{"compound": "bare Mo(110)", "system": "reaction thiophene → C4H4S* (with its ring open), 1.12 nm² cell", "method": "rev-vdW-DF2//r²SCAN+rVV10", "remark": "not checked against measurements", "reaction energy with the products still adsorbed, referenced to the separated reactants [eV]": -4.08}
{"compound": "HCOOH(ads) → COOH(ads) + H(ads) on the W(110) surface", "method": "optB88-vdW//rev-vdW-DF2", "remark": "not checked against measurements", "reaction energy relative to isolated adsorbed species, without coadsorbate interactions [eV]": -0.33}
{"compound": "N2H4* dissociation to 2 NH2* on Ru(0001) pre-covered with 11.8 O atoms/nm²", "system": "A = 1.02 nm²", "method": "r²SCAN+rVV10//rev-vdW-DF2", "remark": "not checked against measurements", "reaction energy relative to isolated adsorbed species, without coadsorbate interactions [eV]": -1.05}
{"compound": "SiHCH3(ads) → CH3(ads) + SiH(ads) on Ni(111)", "method": "rev-vdW-DF2", "remark": "not checked against measurements", "reaction energy relative to isolated adsorbed species, without coadsorbate interactions [eV]": 0.43}
{"compound": "the reaction CH4* → CH3* + H* on Ir(111) precovered with 7.8 CH3 per nm²", "system": "1.03 nm² cell", "method": "optB88-vdW//rev-vdW-DF2", "remark": "not checked against measurements", "reaction energy relative to isolated adsorbed species, without coadsorbate interactions [eV]": 1.28}
{"compound": "otherwise H-terminated 4H-SiC(0001) with bilayer steps", "system": "reaction SiH2Cl* + H* → SiH2* + HCl(g) (elimination from an adsorbed fragment; the group's Cl leaves with the other site's H) at an atom of a step's edge and the lower terrace's nearest (C-SiH2Cl and Si-H), surface supercell of 2.62 nm²", "method": "ωB97M-V//r²SCAN+rVV10", "remark": "not checked against measurements; the reference surface relaxed to a lower form", "reaction energy to the separated products [eV]": 1.69, "ΔE_rxn (adsorbed products, before desorption) [eV]": 1.53, "energy required to desorb the gaseous product [eV]": 0.16}
{"compound": "SiHCH3(a) → CH3(a) + SiH(a), NiSi(111), Ni/Si termination", "method": "rev-vdW-DF2", "remark": "not checked against measurements", "reaction energy relative to isolated adsorbed species, without coadsorbate interactions [eV]": -0.91}
{"compound": "am-HfO2 with 6.7 F per nm² of surface", "system": "etch step *HfF4 + HCl(g) → *HfF4-Cl + H (on 1 O) (HCl splitting its H-Cl bond), one Hf at the site coordinated before the step to O at 1.96, 2.03 and 2.03 Å and F at 2.16, 2.18, 2.25 and 2.43 Å, 1.19 nm² simulation cell", "method": "rev-vdW-DF2//r²SCAN+rVV10", "remark": "not checked against measurements; one patch of a glass that a learned potential made; one site of one small amorphous model; other bonds change too; the product isn't quite the equation's; the surface is metastable, as it has a lower form", "reaction energy with the separated reactants as the zero of energy [eV]": -0.97}
{"compound": "amorphous SiO2 surface with an OH density of 4.1 nm⁻²", "system": "reaction O-H* + SiMe2(nBu)(NMe2) → O-SiMe2(nBu)* + HNMe2 (SiMe2(nBu)(NMe2) = butyl(dimethylamino)dimethylsilane), supercell area of 1.45 nm²", "method": "HSE06-D3(BJ)//r²SCAN+rVV10", "remark": "not checked against measurements; one patch of a glass that a learned potential made; the gaseous product is hardly bound there; the slab has a lower form", "reaction energy with the products still adsorbed, referenced to the separated reactants [eV]": -1.39}
{"compound": "surface reaction TaNBr4(ads) + H(ads) → TaNBr3(ads) + HBr(ads) on N-terminated ε-TaN(10-11)", "method": "RPBE//rev-vdW-DF2", "remark": "this method puts whole depositions too far uphill", "reaction energy relative to isolated adsorbed species, without coadsorbate interactions [eV]": 1.19}
{"compound": "CH3N(CH3)CH2C(CH2)O + O → CH3N(CH2)CH2C(CH2)O + OH reaction with all species adsorbed on Cu(111)", "method": "RPBE//rev-vdW-DF2", "remark": "not checked against measurements", "reaction energy relative to isolated adsorbed species, without coadsorbate interactions [eV]": 0.36}
{"compound": "elementary step *CH3CH2CH2 → *CH3CH2CH + *H over Sc/Si-terminated ScSi(010) (lattice parameters ordered c < a < b)", "method": "RPBE//rev-vdW-DF2", "remark": "not checked against measurements; the program warned about an electronic state", "reaction energy relative to isolated adsorbed species, without coadsorbate interactions [eV]": 1.02}
{"compound": "organosilicate glass (SiCOH) with CH3/Si = 1 (Si22C22O33H66 model)", "system": "reaction Si-CH3 + NH3 → Si-NH2 + CH4 of one molecule with one Si-CH3 bond, at one 1.84 Å Si–C linkage selected for a low-energy saddle point, target Si bonded to 3 O and 1 C, leaving C to 3 H and 1 Si, with Si–C–X angles of 110°, 111° and 113°", "method": "r²SCAN on r²SCAN+rVV10 geometries", "remark": "the same calculation in r2SCAN+rVV10 missed its lab check on reaction energies; the glass is a bond-switching model", "reaction energy E_rxn (w.r.t. the isolated molecule and bare glass, by-product outgassed, negative if downhill) [eV]": -0.77}
{"compound": "Si0.5Ge0.5(100)-2×1 capped with one Cl per dimer atom", "system": "etch step (*Ge)2GeCl2 + H(g) → (*Ge)GeHCl2 + *Ge• (H• breaking the Ge-Ge back bond; once the site has reacted with 1 Cl2), at a site where one Ge atom starts bonded to Cl at 2.14, Cl at 2.25, Ge at 2.43, Ge at 2.53 Å, 1.22 nm² cell", "method": "rev-vdW-DF2//r²SCAN+rVV10", "remark": "not checked against measurements; includes the strain of a crowded layer; one random arrangement of the alloy", "reaction energy with the separated reactants as the zero of energy [eV]": -2.21}
{"compound": "reaction Si2H6* → SiH3SiH2* + H* on Si-terminated ZrSi2(021) (axes c < a < b)", "method": "r²SCAN+rVV10//rev-vdW-DF2", "remark": "not checked against measurements; a pose with a barely broken bond is lower", "reaction energy relative to isolated adsorbed species, without coadsorbate interactions [eV]": -1.55}
{"compound": "the reaction CH2CHCH2O* + O* → CH2CHCHO* + OH* on Rh(111)", "method": "optB88-vdW//rev-vdW-DF2", "remark": "not checked against measurements", "reaction energy relative to isolated adsorbed species, without coadsorbate interactions [eV]": -0.34}
{"compound": "cleavage of hydrogen from surface-bound C2H4, with CH2CH and H both staying adsorbed, on RuAl(100) terminated by aluminum", "method": "RPBE//rev-vdW-DF2", "remark": "not checked against measurements", "reaction energy relative to isolated adsorbed species, without coadsorbate interactions [eV]": 0.48}